- hcp Ru (P63/mmc): vdW-DF-cx bulk modulus 344 GPa [experiment: bulk modulus 320.8 GPa (300 K)]